{"formula": "single interstitial Ru atom in a-ZrO₂", "case": "charge 0, mean over cells' lowest sites", "xc": "HSE06 on r²SCAN geometries", "remark": "not checked against measurements; a learned potential made the glass", "E_sol (ref. free Ru atom) [eV]": -2.56}
{"formula": "Mo", "sg": "Im3̄m", "case": "interstitial B, most stable site, B next to 6 Mo, B taken from B2H6 with release of H2", "xc": "r²SCAN+rVV10 on rescaled r²SCAN geometries", "remark": "the same calculation in r2SCAN missed its lab check on heats of solution", "solution energy without ZPE correction [eV]": 1.79, "ΔE_sol (with r2SCAN ZPE correction) [eV]": 1.48}
{"formula": "PSG with a cation fraction P/(P + Si) of 1/9 (model Si₃₂P₄O₇₄)", "case": "one CO molecule, at one cell's lowest site, centred 3.19 Å from the nearest atom of the undisturbed glass, closest contact C to O 3.13 Å", "xc": "PBE0-D3(BJ) on r²SCAN+rVV10 geometries", "remark": "not checked against measurements; the glass is a bond-switching model", "incorporation energy relative to the isolated gas species (negative if bound) [eV]": -0.35}
{"formula": "an extra Zn atom in amorphous SiOₓ with x = 1.75", "case": "charge +1, Fermi level at mid-gap, mean over cells' lowest sites", "xc": "r²SCAN+rVV10 on r²SCAN geometries", "remark": "not checked against measurements; the glass is a bond-switching model", "solution energy relative to bulk Zn [eV]": 2.79, "E_sol (ref. free Zn atom) [eV]": 1.10}
{"formula": "Nb", "sg": "Im3̄m", "case": "W at a substitutional site", "xc": "PBEsol on r²SCAN geometries", "remark": "not checked against measurements", "solution energy of W relative to bulk W [eV]": -0.07}
{"formula": "one Ru interstitial in FSG (SiOF) with 7% F", "case": "charge 0, mean over cells' lowest sites", "xc": "PBEsol on r²SCAN geometries", "remark": "not checked against measurements; the glass is a bond-switching model", "solution energy relative to bulk Ru [eV]": 5.77, "E_sol (ref. free Ru atom) [eV]": -2.00}
{"formula": "AlN₂Ti", "sg": "I4₁/amd", "case": "interstitial F, most stable site, F takes a site of N and pushes that atom out, F next to 2 Al and 3 Ti and 1 N, host N displaced off the lattice sites, F taken from HF with release of H2", "xc": "PBEsol on rescaled r²SCAN geometries", "remark": "not checked against measurements", "solution energy without ZPE correction [eV]": 4.69, "ΔE_sol (with r2SCAN ZPE correction) [eV]": 4.65}
{"formula": "single interstitial Sb atom in a-Al₂O₃", "case": "charge +2, Fermi level at mid-gap, mean over cells' lowest sites", "xc": "r²SCAN+rVV10 on r²SCAN geometries", "remark": "not checked against measurements; a learned potential made the glass", "solution energy relative to bulk Sb [eV]": 3.07, "E_sol (ref. free Sb atom) [eV]": 0.28}